Calculations on the gas-phase reaction Si(OCH3)3(CH2CH2CH3) + SiH3NHSiH3 → Si(OCH3)2(N(SiH3)2)(CH2CH2CH3) + CH3OH (second reactant: a molecular model of an imide bridge; surface modeled: silicon nitride) with transition-state theory with Eckart tunneling on PBE0-D3(BJ)//ωB97X-D3(BJ) (remark: not checked against measurements) yield a log10 of the high-pressure-limit rate constant (cm³ molecule⁻¹ s⁻¹) at 100 °C of -34.4, a log10 of the high-pressure-limit rate constant (cm³ molecule⁻¹ s⁻¹) at 200 °C of -30.8, a log10 of the high-pressure-limit rate constant (cm³ molecule⁻¹ s⁻¹) at 300 °C of -28.3 and a log10 of the high-pressure-limit rate constant (cm³ molecule⁻¹ s⁻¹) at 400 °C of -26.6.
Calculations on the gas-phase reaction C6H5NH2 + cyclo[OSiH2OSiH2] → C6H5NHSiH2OSiH2OH (second reactant: a molecular model of a siloxane ring of two Si; surface modeled: silica) with transition-state theory with Eckart tunneling on PBE0-D3(BJ)//ωB97X-D3(BJ) (remark: not checked against measurements) yield a log10 of the high-pressure-limit rate constant (cm³ molecule⁻¹ s⁻¹) at 100 °C of -20.6, a log10 of the high-pressure-limit rate constant (cm³ molecule⁻¹ s⁻¹) at 200 °C of -19.4, a log10 of the high-pressure-limit rate constant (cm³ molecule⁻¹ s⁻¹) at 300 °C of -18.7 and a log10 of the high-pressure-limit rate constant (cm³ molecule⁻¹ s⁻¹) at 400 °C of -18.1.
With transition-state theory with Eckart tunneling on PW6B95-D3(BJ)//ωB97X-D3(BJ), we obtain for the gas-phase formation of TaBr4Cl and SiH2BrCl from TaBr5 and SiH2Cl2 via ligand exchange (remark: not checked against measurements) a log10 of the high-pressure-limit rate constant (cm³ molecule⁻¹ s⁻¹) at 100 °C of -23.4, a log10 of the high-pressure-limit rate constant (cm³ molecule⁻¹ s⁻¹) at 200 °C of -21.6, a log10 of the high-pressure-limit rate constant (cm³ molecule⁻¹ s⁻¹) at 300 °C of -20.5 and a log10 of the high-pressure-limit rate constant (cm³ molecule⁻¹ s⁻¹) at 400 °C of -19.6.
Calculations on the gas-phase reaction BBr3 + HCl → BBr2Cl + HBr with transition-state theory with Eckart tunneling on PW6B95-D3(BJ)//ωB97X-D3(BJ) (remark: the same calculation in ωB97M-V missed its lab check on rates) yield a log10 of the high-pressure-limit rate constant (cm³ molecule⁻¹ s⁻¹) at 100 °C of -24.4, a log10 of the high-pressure-limit rate constant (cm³ molecule⁻¹ s⁻¹) at 200 °C of -22.0, a log10 of the high-pressure-limit rate constant (cm³ molecule⁻¹ s⁻¹) at 300 °C of -20.3 and a log10 of the high-pressure-limit rate constant (cm³ molecule⁻¹ s⁻¹) at 400 °C of -19.2.
Calculations on the bimolecular oxidative-addition reaction between W(CO)5(g) and NH3(g) producing WH(NH2)(CO)5(g) with transition-state theory with Eckart tunneling on CCSD(T)//ωB97X-D3(BJ) (remark: the same calculation in ωB97M-V missed its lab check on rates; may be far slower at low pressure; the pair may be trapped as a complex; its basis overbinds saddles with such heavy atoms, so the barrier is probably too low) yield a log10 of the high-pressure-limit rate constant (cm³ molecule⁻¹ s⁻¹) at 100 °C of -23.5, a log10 of the high-pressure-limit rate constant (cm³ molecule⁻¹ s⁻¹) at 200 °C of -21.3, a log10 of the high-pressure-limit rate constant (cm³ molecule⁻¹ s⁻¹) at 300 °C of -19.8 and a log10 of the high-pressure-limit rate constant (cm³ molecule⁻¹ s⁻¹) at 400 °C of -18.6.
Calculations on the gas-phase reaction Hf(CH3)2Cp2 + cyclo[CH2SiH2CH2SiH2] → Hf(CH2SiH2CH2SiH2(cyclo[CHCHCHCHCH]))(CH3)2Cp (second reactant: a molecular model of a carbosilane ring of two Si; surface modeled: a low-k organosilicate) with transition-state theory with Eckart tunneling on ωB97M-V//ωB97X-D3(BJ) (remark: not checked against measurements; another of the model's groups binds in the highest saddle, which may lie too low; part of the path wasn't followed, so the barrier may be higher) yield a log10 of the high-pressure-limit rate constant (cm³ molecule⁻¹ s⁻¹) at 100 °C of -45.9, a log10 of the high-pressure-limit rate constant (cm³ molecule⁻¹ s⁻¹) at 200 °C of -39.6, a log10 of the high-pressure-limit rate constant (cm³ molecule⁻¹ s⁻¹) at 300 °C of -35.4 and a log10 of the high-pressure-limit rate constant (cm³ molecule⁻¹ s⁻¹) at 400 °C of -32.5.
With transition-state theory with Eckart tunneling on PW6B95-D3(BJ)//ωB97X-D3(BJ), we obtain for the gas-phase reaction Si(OCH3)3(CH2CH2CH3) + cyclo[NHSiH2NHSiH2] → Si(OCH3)2(CH2CH2CH3)(cyclo[NSiH2NHSiH2]) + CH3OH (second reactant: a molecular model of a silazane ring of two Si; surface modeled: silicon nitride) (remark: not checked against measurements; a structure keeps a stray imaginary mode) a log10 of the high-pressure-limit rate constant (cm³ molecule⁻¹ s⁻¹) at 100 °C of -32.6, a log10 of the high-pressure-limit rate constant (cm³ molecule⁻¹ s⁻¹) at 200 °C of -29.2, a log10 of the high-pressure-limit rate constant (cm³ molecule⁻¹ s⁻¹) at 300 °C of -27.0 and a log10 of the high-pressure-limit rate constant (cm³ molecule⁻¹ s⁻¹) at 400 °C of -25.3.
Calculations on the gas-phase insertion SiH4 + SiH2 → Si2H6 with transition-state theory with Eckart tunneling on PW6B95-D3(BJ)//ωB97X-D3(BJ) (remark: the same calculation in ωB97M-V missed its lab check on rates; part of the path wasn't followed, so the barrier may be higher; overstated, as the saddle lies below the reactants; may be far slower at low pressure) yield a log10 of the high-pressure-limit rate constant (cm³ molecule⁻¹ s⁻¹) at 100 °C of -9.3, a log10 of the high-pressure-limit rate constant (cm³ molecule⁻¹ s⁻¹) at 200 °C of -9.2, a log10 of the high-pressure-limit rate constant (cm³ molecule⁻¹ s⁻¹) at 300 °C of -9.2 and a log10 of the high-pressure-limit rate constant (cm³ molecule⁻¹ s⁻¹) at 400 °C of -9.3.
Calculations on the gas-phase abstraction RhCl(CO)2 + CH3 → Rh(CO)2 + CH3Cl with transition-state theory with Eckart tunneling on PBE0-D3(BJ)//ωB97X-D3(BJ) (remark: not checked against measurements; the pair may be trapped as a complex) yield a log10 of the high-pressure-limit rate constant (cm³ molecule⁻¹ s⁻¹) at 100 °C of -16.9, a log10 of the high-pressure-limit rate constant (cm³ molecule⁻¹ s⁻¹) at 200 °C of -16.2, a log10 of the high-pressure-limit rate constant (cm³ molecule⁻¹ s⁻¹) at 300 °C of -15.7 and a log10 of the high-pressure-limit rate constant (cm³ molecule⁻¹ s⁻¹) at 400 °C of -15.3.
Calculations on the gas-phase ligand exchange SiH2Cl2 + Zn(C2H5)2 → SiHCl2CH2CH3 + ZnH(C2H5) with transition-state theory with Eckart tunneling on ωB97M-V//ωB97X-D3(BJ) (remark: not checked against measurements) yield a log10 of the high-pressure-limit rate constant (cm³ molecule⁻¹ s⁻¹) at 100 °C of -30.1, a log10 of the high-pressure-limit rate constant (cm³ molecule⁻¹ s⁻¹) at 200 °C of -27.0, a log10 of the high-pressure-limit rate constant (cm³ molecule⁻¹ s⁻¹) at 300 °C of -25.0 and a log10 of the high-pressure-limit rate constant (cm³ molecule⁻¹ s⁻¹) at 400 °C of -23.5.
Calculations on the gas-phase protolysis WH2Cp2 + HCl → WHCp2Cl + H2 with transition-state theory with Eckart tunneling on r2SCAN-D4//ωB97X-D3(BJ) (remark: the same calculation in ωB97M-V missed its lab check on rates) yield a log10 of the high-pressure-limit rate constant (cm³ molecule⁻¹ s⁻¹) at 100 °C of -27.9, a log10 of the high-pressure-limit rate constant (cm³ molecule⁻¹ s⁻¹) at 200 °C of -24.7, a log10 of the high-pressure-limit rate constant (cm³ molecule⁻¹ s⁻¹) at 300 °C of -22.5 and a log10 of the high-pressure-limit rate constant (cm³ molecule⁻¹ s⁻¹) at 400 °C of -21.0.
Calculations on the gas-phase ligand exchange SiH2Cl2 + SiH2Cl2 → SiHCl3 + SiH3Cl with transition-state theory with Eckart tunneling on r2SCAN-D4//ωB97X-D3(BJ) (remark: not checked against measurements) yield a log10 of the high-pressure-limit rate constant (cm³ molecule⁻¹ s⁻¹) at 100 °C of -37.2, a log10 of the high-pressure-limit rate constant (cm³ molecule⁻¹ s⁻¹) at 200 °C of -32.3, a log10 of the high-pressure-limit rate constant (cm³ molecule⁻¹ s⁻¹) at 300 °C of -29.2 and a log10 of the high-pressure-limit rate constant (cm³ molecule⁻¹ s⁻¹) at 400 °C of -26.9.
Calculations on the gas-phase ligand exchange Rh(CH2CHCHCH2)Cp + AlCl3 → Rh(CH2CHCHCH2)Cl + AlCpCl2 with transition-state theory with Eckart tunneling on ωB97M-V//ωB97X-D3(BJ) (remark: not checked against measurements; in ωB97M-V at 300 °C it's limited by the products' separation, so only an upper bound; overstated, as the saddle lies below the reactants) yield a log10 of the high-pressure-limit rate constant (cm³ molecule⁻¹ s⁻¹) at 100 °C of -28.7, a log10 of the high-pressure-limit rate constant (cm³ molecule⁻¹ s⁻¹) at 200 °C of -24.3, a log10 of the high-pressure-limit rate constant (cm³ molecule⁻¹ s⁻¹) at 300 °C of -21.5 and a log10 of the high-pressure-limit rate constant (cm³ molecule⁻¹ s⁻¹) at 400 °C of -19.5.
Calculations on the gas-phase ligand exchange Cu(acac)2 + SiH2Cl2 → CuH(acac) + SiHCl2OC(CH3)(CHC(CH3)(O)) (acac: acetylacetonate) with transition-state theory with Eckart tunneling on r2SCAN-D4//ωB97X-D3(BJ) (remark: not checked against measurements) yield a log10 of the high-pressure-limit rate constant (cm³ molecule⁻¹ s⁻¹) at 100 °C of -22.6, a log10 of the high-pressure-limit rate constant (cm³ molecule⁻¹ s⁻¹) at 200 °C of -21.1, a log10 of the high-pressure-limit rate constant (cm³ molecule⁻¹ s⁻¹) at 300 °C of -20.2 and a log10 of the high-pressure-limit rate constant (cm³ molecule⁻¹ s⁻¹) at 400 °C of -19.5.
Calculations on the gas-phase reaction CH3C(O)OH + cyclo[CH2SiH2CH2SiH2] → CH3SiH2CH2SiH2OC(CH3)O (second reactant: a molecular model of a carbosilane ring of two Si; surface modeled: a low-k organosilicate) with transition-state theory with Eckart tunneling on CCSD(T)//ωB97X-D3(BJ) (remark: not checked against measurements) yield a log10 of the high-pressure-limit rate constant (cm³ molecule⁻¹ s⁻¹) at 100 °C of -29.9, a log10 of the high-pressure-limit rate constant (cm³ molecule⁻¹ s⁻¹) at 200 °C of -26.9, a log10 of the high-pressure-limit rate constant (cm³ molecule⁻¹ s⁻¹) at 300 °C of -24.9 and a log10 of the high-pressure-limit rate constant (cm³ molecule⁻¹ s⁻¹) at 400 °C of -23.4.
With transition-state theory with Eckart tunneling on r2SCAN-D4//ωB97X-D3(BJ), we obtain for the gas-phase ligand exchange WH2Cp2 + SiH2Cl2 → WHCp2Cl + SiH3Cl (remark: not checked against measurements) a log10 of the high-pressure-limit rate constant (cm³ molecule⁻¹ s⁻¹) at 100 °C of -33.9, a log10 of the high-pressure-limit rate constant (cm³ molecule⁻¹ s⁻¹) at 200 °C of -29.8, a log10 of the high-pressure-limit rate constant (cm³ molecule⁻¹ s⁻¹) at 300 °C of -27.1 and a log10 of the high-pressure-limit rate constant (cm³ molecule⁻¹ s⁻¹) at 400 °C of -25.2.
Calculations on the gas-phase reaction HfCp2Cl2 + SiH(OSiH3)3 → Hf(Si(OSiH3)3)Cp2Cl + HCl (second reactant: a molecular model of a hydride; surface modeled: silica) with transition-state theory with Eckart tunneling on PW6B95-D3(BJ)//ωB97X-D3(BJ) (remark: not checked against measurements) yield a log10 of the high-pressure-limit rate constant (cm³ molecule⁻¹ s⁻¹) at 100 °C of -42.4, a log10 of the high-pressure-limit rate constant (cm³ molecule⁻¹ s⁻¹) at 200 °C of -37.0, a log10 of the high-pressure-limit rate constant (cm³ molecule⁻¹ s⁻¹) at 300 °C of -33.4 and a log10 of the high-pressure-limit rate constant (cm³ molecule⁻¹ s⁻¹) at 400 °C of -30.8.
With transition-state theory with Eckart tunneling on r2SCAN-D4//ωB97X-D3(BJ), we obtain for the gas-phase reaction SiH(CH3)3 + HCOOH → SiH(CH3)2(OCHO) + CH4 (remark: the same calculation in ωB97M-V missed its lab check on rates) a log10 of the high-pressure-limit rate constant (cm³ molecule⁻¹ s⁻¹) at 100 °C of -34.3, a log10 of the high-pressure-limit rate constant (cm³ molecule⁻¹ s⁻¹) at 200 °C of -30.2, a log10 of the high-pressure-limit rate constant (cm³ molecule⁻¹ s⁻¹) at 300 °C of -27.5 and a log10 of the high-pressure-limit rate constant (cm³ molecule⁻¹ s⁻¹) at 400 °C of -25.6.
Calculations on the gas-phase formation of NbClF4 and SiH2ClF from NbF5 and SiH2Cl2 via ligand exchange with transition-state theory with Eckart tunneling on PW6B95-D3(BJ)//ωB97X-D3(BJ) (remark: not checked against measurements) yield a log10 of the high-pressure-limit rate constant (cm³ molecule⁻¹ s⁻¹) at 100 °C of -20.4, a log10 of the high-pressure-limit rate constant (cm³ molecule⁻¹ s⁻¹) at 200 °C of -19.2, a log10 of the high-pressure-limit rate constant (cm³ molecule⁻¹ s⁻¹) at 300 °C of -18.3 and a log10 of the high-pressure-limit rate constant (cm³ molecule⁻¹ s⁻¹) at 400 °C of -17.7.
Calculations on the gas-phase reaction Ni(acac)2 + AlH3 → NiH(acac) + AlH2(acac) (acac: acetylacetonate) with transition-state theory with Eckart tunneling on PBE0-D3(BJ)//ωB97X-D3(BJ) (remark: not checked against measurements; in ωB97M-V at 300 °C it's limited by collisions, so only an upper bound; a ground state's spin is unsure; overstated, as the saddle lies below the reactants) yield a log10 of the high-pressure-limit rate constant (cm³ molecule⁻¹ s⁻¹) at 100 °C of -9.4, a log10 of the high-pressure-limit rate constant (cm³ molecule⁻¹ s⁻¹) at 200 °C of -9.3, a log10 of the high-pressure-limit rate constant (cm³ molecule⁻¹ s⁻¹) at 300 °C of -9.3 and a log10 of the high-pressure-limit rate constant (cm³ molecule⁻¹ s⁻¹) at 400 °C of -9.2.
Calculations on the bimolecular oxidative-addition reaction between RhCl(PF3)2(g) and H2(g) producing RhH2Cl(PF3)2(g) with transition-state theory with Eckart tunneling on r2SCAN-D4//ωB97X-D3(BJ) (remark: the same calculation in ωB97M-V missed its lab check on rates; in ωB97M-V at 300 °C it's limited by collisions, so only an upper bound; overstated, as the saddle lies below the reactants; may be far slower at low pressure) yield a log10 of the high-pressure-limit rate constant (cm³ molecule⁻¹ s⁻¹) at 100 °C of -8.8, a log10 of the high-pressure-limit rate constant (cm³ molecule⁻¹ s⁻¹) at 200 °C of -8.9, a log10 of the high-pressure-limit rate constant (cm³ molecule⁻¹ s⁻¹) at 300 °C of -9.2 and a log10 of the high-pressure-limit rate constant (cm³ molecule⁻¹ s⁻¹) at 400 °C of -9.5.
With transition-state theory with Eckart tunneling on r2SCAN-D4//ωB97X-D3(BJ) (ωB97X-V for some structures), we obtain for the gas-phase ligand exchange RuOF4 + Al(CH3)3 → RuO(CH3)F3 + Al(CH3)2F (remark: not checked against measurements; overstated, as the saddle lies below the reactants) a log10 of the high-pressure-limit rate constant (cm³ molecule⁻¹ s⁻¹) at 100 °C of -9.5, a log10 of the high-pressure-limit rate constant (cm³ molecule⁻¹ s⁻¹) at 200 °C of -9.8, a log10 of the high-pressure-limit rate constant (cm³ molecule⁻¹ s⁻¹) at 300 °C of -10.4 and a log10 of the high-pressure-limit rate constant (cm³ molecule⁻¹ s⁻¹) at 400 °C of -10.9.
Calculations on the gas-phase formation of TaH(CH3)3Cl and SiH3SiH2Cl from Ta(CH3)3Cl2 and Si2H6 via ligand exchange with transition-state theory with Eckart tunneling on r2SCAN-D4//ωB97X-D3(BJ) (remark: not checked against measurements) yield a log10 of the high-pressure-limit rate constant (cm³ molecule⁻¹ s⁻¹) at 100 °C of -30.1, a log10 of the high-pressure-limit rate constant (cm³ molecule⁻¹ s⁻¹) at 200 °C of -26.8, a log10 of the high-pressure-limit rate constant (cm³ molecule⁻¹ s⁻¹) at 300 °C of -24.6 and a log10 of the high-pressure-limit rate constant (cm³ molecule⁻¹ s⁻¹) at 400 °C of -23.0.
With transition-state theory with Eckart tunneling on ωB97M-V//ωB97X-D3(BJ), we obtain for the gas-phase reaction MoOF4 + Si(OH)(OSiH3)3 → MoO(OH)F3 + SiF(OSiH3)3 (second reactant: a molecular model of a lone silanol; surface modeled: silica) (remark: not checked against measurements) a log10 of the high-pressure-limit rate constant (cm³ molecule⁻¹ s⁻¹) at 100 °C of -18.9, a log10 of the high-pressure-limit rate constant (cm³ molecule⁻¹ s⁻¹) at 200 °C of -18.5, a log10 of the high-pressure-limit rate constant (cm³ molecule⁻¹ s⁻¹) at 300 °C of -18.1 and a log10 of the high-pressure-limit rate constant (cm³ molecule⁻¹ s⁻¹) at 400 °C of -17.9.